Crystal  Case  Theory  Remark  Result
dehydrated a-SiO2 surface carrying free OH groups (1.4 per nm²) alongside strained, exposed Si atoms  surface O atom (bonded to Si, and to Al of the adsorbate; 1.0 Å below the adsorbate-free surface's top heavy atom) beside reacted AlMe3 (split into C2H6Al (on O) and CH3 (on Si)), coverage 0.69 per nm²  HSE06 ΔSCF on r²SCAN+rVV10 geometries  its lab check passed, but had no case like this; one small patch, and a learned potential made the glass; the surface is metastable, as it has a lower form; other products may be lower  O 1s XPS peak position on a binding-energy scale zeroed at the adsorbate-free surface's vacuum level and calibrated with one measured line 536.51 eV; O 1s CLS relative to the substrate component -1.65 eV
a-Al2O3 (7.2 OH/nm²)  surface O atom (bonded to H and 2 Al; donating an H bond to O; 2.5 Å below the adsorbate-free surface's top heavy atom) beside intact adsorbed SiH2I2, coverage 0.90 per nm²  r²SCAN ΔSCF on r²SCAN+rVV10 geometries  its lab check passed, but had no case like this; one small patch, and a learned potential made the glass; the surface is metastable, as it has a lower form; partly dissociated, with a bond stretched by over 18%; a bond of the surface opens  O 1s XPS peak position on a binding-energy scale zeroed at the adsorbate-free surface's vacuum level and calibrated with one measured line 537.95 eV; O 1s CLS relative to the substrate component 1.91 eV; O 1s initial-state shift vs. the substrate line 1.44 eV; final-state contribution to the O 1s core-level shift relative to the substrate peak 0.47 eV
bare monoclinic HfO2(-111)  surface O atom (bonded to 2 Hf, and to Si of the adsorbate; 0.1 Å above the adsorbate-free surface's top heavy atom) beside the adsorbed product of the step SiMe3(NMe2) → SiMe3* + NMe2*, coverage 0.76 per nm²  r²SCAN ΔSCF on r²SCAN+rVV10 geometries  its lab check passed, but had no case like this; the product may have lower forms  O 1s XPS peak position on a binding-energy scale zeroed at the adsorbate-free surface's vacuum level and calibrated with one measured line 536.15 eV; O 1s CLS relative to the substrate component 0.67 eV; O 1s initial-state shift vs. the substrate line 0.06 eV; final-state contribution to the O 1s core-level shift relative to the substrate peak 0.61 eV